First-principles data

formula, symmetry, system, method, remark, result
tetragonal PbTiO3, P4mm, Ni on Pb's site, DD-RSH-CAM, this charge state isn't settled, "r_min(Ni–O), charge state q = 0 1.95 Å; Ni displacement from the ideal lattice site, charge state 0 1.02 Å; r_min(Ni–O), charge state q = -2 1.94 Å; Ni displacement from the ideal lattice site, charge state -2 1.07 Å"
"indium gallium oxide (amorphous, 1 In per 5 Ga)", -, "O atom (bonded to 1 In and 2 Ga; 2.67 Å from the defect) at an O vacancy (charge 0; the missing O was bonded to 4 Ga; nearest metals Ga at 1.3 Å, Ga at 1.6 Å, Ga at 2.3 Å, Ga at 2.3 Å and Ga at 3.4 Å)", LAK on r2SCAN geometries, such values missed their lab check; a learned potential made the glass, oxygen-17 quadrupolar coupling C_Q 4.20 MHz
oxygen monovacancy in the near-interface region of HfO2/SiO2 on (001) Si0.5Ge0.5 under Si-matched in-plane strain, -, "0.1 Å into the amorphous SiO2 from interface 1, the upper (001) face of Si0.5Ge0.5 against SiO2, at a site bonded to 2 Si", HISS, one site in one model; one charge is only metastable; not converged with the cell's size; the same calculation in HSE06 missed its lab check, "E(0/-2) − EV, with EV of Si0.5Ge0.5 2.18 eV; E(-1/-2) − EV, with EV of Si0.5Ge0.5 1.30 eV"
Zn at the coincidence interface of Cu(111) with Ru(0001), -, "one solute atom per 0.72 nm², matched at 13:12 surface cells, rotated by 16.1°, Ru strained by -2.7% and -2.7%", DFT (r2SCAN), "not checked against measurements; an idealized interface, with no sites tried inside the Ru; the conductor would break within itself first", free-surface segregation energy of a solute from a substitutional site in bulk Cu to the Cu fracture surface (negative if bound) -0.24 eV